Within r2SCAN+rVV10, Cs3YTh2S6 in C2/m, No. 12 is found to have an electrons per atom (filled shells, Cs 5p) of 5.9, a band centre from the Fermi level (filled shells, Cs 5p) of -10.52 eV, an electrons per atom (filled shells, Y 4d) of 1.9, an electrons per atom (filled shells, Th 6d) of 2.5, an electrons per atom (filled shells, Th 5f) of 0.5 and a band centre from the Fermi level (filled shells, Th 5f) of -3.70 eV.
Within r2SCAN meta-GGA, Sb3O(PO4)3 in P21/m, No. 11 is found to have an electrons per atom (filled shells, Sb 5s) of 1.4, a band centre from the valence band top (filled shells, Sb 5s) of -7.23 eV, an electrons per atom (filled shells, Sb 5p) of 1.2, a band centre from the valence band top (filled shells, Sb 5p) of -6.13 eV, an electrons per atom (filled shells, P 3p) of 1.1 and a band centre from the valence band top (filled shells, P 3p) of -6.46 eV.
Mg8In2Ga3 in Cmmm, No. 65 was studied in r2SCAN meta-GGA, where its electrons per atom (filled shells, Ga 4p) equals 3.2 and its band centre from the Fermi level (filled shells, Ga 4p) equals -2.35 eV.
Within r2SCAN meta-GGA, Co2GeP in P21/c, No. 14 is found to have an electrons per atom (filled shells, P 3p) of 3.5 and a band centre from the Fermi level (filled shells, P 3p) of -5.35 eV.
C10H6Br2O2S3 in P-1 was studied in r2SCAN+rVV10, where its electrons per atom (filled shells, S 3p) equals 3.0, its band centre from the valence band top (filled shells, S 3p) equals -4.49 eV, its electrons per atom (filled shells, Br 4p) equals 4.9 and its band centre from the valence band top (filled shells, Br 4p) equals -3.01 eV.
Within r2SCAN+rVV10, Rb2TlBaBr5 in Cmc21, No. 36 is found to have an electrons per atom (filled shells, Rb 4p) of 6.0, a band centre from the valence band top (filled shells, Rb 4p) of -10.29 eV, an electrons per atom (filled shells, Tl 6s) of 2.0, a band centre from the valence band top (filled shells, Tl 6s) of -3.89 eV, an electrons per atom (filled shells, Tl 6p) of 0.9 and an electrons per atom (filled shells, Ba 5p) of 6.0.
Within r2SCAN+U+rVV10, CsRb2FeCl5 in I4/mcm, No. 140 is found to have an electrons per atom (filled shells, Cl 3p) of 5.7 and a band centre from the valence band top (filled shells, Cl 3p) of -2.21 eV.
Within r2SCAN meta-GGA, NaEuTi2O6 in Pmn21, No. 31 is found to have an electrons per atom (filled shells, O 2p) of 4.9 and a band centre from the valence band top (filled shells, O 2p) of -2.24 eV.
Within r2SCAN meta-GGA, Ti2NiOsSb2 in I-42d, No. 122 is found to have an electrons per atom (filled shells, Sb 5s) of 1.5, a band centre from the valence band top (filled shells, Sb 5s) of -10.26 eV, an electrons per atom (filled shells, Sb 5p) of 3.7 and a band centre from the valence band top (filled shells, Sb 5p) of -3.79 eV.
La2AgSn in P21/m, No. 11 was studied in r2SCAN meta-GGA, where its electrons per atom (filled shells, La 5d) equals 2.1, its band centre from the Fermi level (filled shells, La 5d) equals -1.61 eV, its electrons per atom (filled shells, La 4f) equals 0.1, its band centre from the Fermi level (filled shells, La 4f) equals -1.29 eV, its electrons per atom (filled shells, Ag 4d) equals 9.7 and its band centre from the Fermi level (filled shells, Ag 4d) equals -5.10 eV.
Within r2SCAN+rVV10, Cd2AsCl2 in P21/c is found to have an electrons per atom (filled shells, Cd 4d) of 10, a band centre from the valence band top (filled shells, Cd 4d) of -8.49 eV, an electrons per atom (filled shells, As 4s) of 1.7, a band centre from the valence band top (filled shells, As 4s) of -10.68 eV, an electrons per atom (filled shells, As 4p) of 4.1 and a band centre from the valence band top (filled shells, As 4p) of -2.39 eV.
Within r2SCAN+rVV10, Ba3Sr3As4P2 in P-62m, No. 189 is found to have an electrons per atom (filled shells, P 3p) of 4.5 and a band centre from the valence band top (filled shells, P 3p) of -1.94 eV.
Within r2SCAN+U, K2CuCl4·2H2O in P42/mnm is found to have an electrons per atom (filled shells, H 1s) of 0.4, a band centre from the valence band top (filled shells, H 1s) of -7.42 eV, an electrons per atom (filled shells, Cl 3p) of 5.7 and a band centre from the valence band top (filled shells, Cl 3p) of -1.26 eV.
K2Co(HPO3)2·2H2O in C2/m, No. 12 was studied in r2SCAN+U, where its electrons per atom (filled shells, P 3p) equals 1.4, its band centre from the valence band top (filled shells, P 3p) equals -5.76 eV, its electrons per atom (filled shells, O 2p) equals 5.1 and its band centre from the valence band top (filled shells, O 2p) equals -3.56 eV.
K2GeTe3O12 in R-3m, No. 166 was studied in r2SCAN meta-GGA, where its electrons per atom (filled shells, Te 5s) equals 0.7, its band centre from the valence band top (filled shells, Te 5s) equals -10.06 eV, its electrons per atom (filled shells, Te 5p) equals 1.3, its band centre from the valence band top (filled shells, Te 5p) equals -5.92 eV, its electrons per atom (filled shells, O 2p) equals 5.0 and its band centre from the valence band top (filled shells, O 2p) equals -2.55 eV.
Within r2SCAN meta-GGA, NaLiRhF5 in C2/c is found to have an electrons per atom (filled shells, Rh 4d) of 7.1, a band centre from the valence band top (filled shells, Rh 4d) of -2.00 eV, an electrons per atom (filled shells, F 2p) of 5.6 and a band centre from the valence band top (filled shells, F 2p) of -4.35 eV.
LaInAl in Immm, No. 71 was studied in r2SCAN meta-GGA, where its electrons per atom (filled shells, In 5p) equals 2.3, its band centre from the Fermi level (filled shells, In 5p) equals -2.00 eV, its electrons per atom (filled shells, Al 3p) equals 2.2 and its band centre from the Fermi level (filled shells, Al 3p) equals -2.07 eV.
Within r2SCAN meta-GGA, LuRhO3 perovskite is found to have an electrons per atom (filled shells, Lu 5d) of 1.2, a band centre from the valence band top (filled shells, Lu 5d) of -4.62 eV, an electrons per atom (filled shells, Lu 4f) of 14, a band centre from the valence band top (filled shells, Lu 4f) of -3.24 eV, an electrons per atom (filled shells, Rh 4d) of 7.3 and a band centre from the valence band top (filled shells, Rh 4d) of -2.64 eV.
Within r2SCAN+rVV10, AuTeSe in P2/c, No. 13 is found to have an electrons per atom (filled shells, Se 4p) of 4.4 and a band centre from the Fermi level (filled shells, Se 4p) of -3.72 eV.
Zr4N in Pm-3m, No. 221 was studied in r2SCAN meta-GGA, where its electrons per atom (filled shells, Zr 4d) equals 2.9, its band centre from the Fermi level (filled shells, Zr 4d) equals -1.49 eV, its electrons per atom (filled shells, N 2p) equals 4.1 and its band centre from the Fermi level (filled shells, N 2p) equals -4.42 eV.
Within r2SCAN meta-GGA, monoclinic double perovskite barium neodymium niobate in C2/m, No. 12 is found to have an electrons per atom (filled shells, Ba 5p) of 5.9, a band centre from the valence band top (filled shells, Ba 5p) of -10.65 eV, an electrons per atom (filled shells, Nd 5d) of 1.4, a band centre from the valence band top (filled shells, Nd 5d) of -2.17 eV, an electrons per atom (filled shells, Nb 4d) of 2.5 and a band centre from the valence band top (filled shells, Nb 4d) of -3.00 eV.
EuBiO2(NO3) in Cm was studied in r2SCAN meta-GGA, where its electrons per atom (filled shells, Eu 5d) equals 0.8, its band centre from the Fermi level (filled shells, Eu 5d) equals -5.51 eV, its electrons per atom (filled shells, Eu 4f) equals 6.7, its band centre from the Fermi level (filled shells, Eu 4f) equals -0.41 eV, its electrons per atom (filled shells, Bi 6s) equals 1.6 and its band centre from the Fermi level (filled shells, Bi 6s) equals -10.54 eV.
Rb2PbCuF6 in I4/m, No. 87 was studied in r2SCAN+U, where its electrons per atom (filled shells, Rb 4p) equals 6.0, its band centre from the valence band top (filled shells, Rb 4p) equals -9.29 eV, its electrons per atom (filled shells, Pb 6s) equals 1.8, its band centre from the valence band top (filled shells, Pb 6s) equals -5.25 eV, its electrons per atom (filled shells, Pb 6p) equals 0.7 and its band centre from the valence band top (filled shells, Pb 6p) equals -4.27 eV.
Rh3In4 in R-3m was studied in r2SCAN meta-GGA, where its electrons per atom (filled shells, Rh 4d) equals 8.5, its band centre from the Fermi level (filled shells, Rh 4d) equals -2.17 eV, its electrons per atom (filled shells, In 5s) equals 1.0, its band centre from the Fermi level (filled shells, In 5s) equals -6.26 eV, its electrons per atom (filled shells, In 5p) equals 1.9 and its band centre from the Fermi level (filled shells, In 5p) equals -3.53 eV.